Simulation summary

| crystal | symmetry | theory | result |
|---|---|---|---|
| La₃LuAg₄O₄ | I4mm | r²SCAN | volume 20 Å^3/atom |
| MgCdZn₂O₄ | P4̄2m | HLE17 | electron band mass 0.30 m₀ |